Simulation summary

1. BaAl2ZrO6 (P21/c), +2.4% biaxial strain in the (001) plane: r2SCAN meta-GGA (remark: doubtful) hole mass (harmonic mean over directions) 1.771 m_e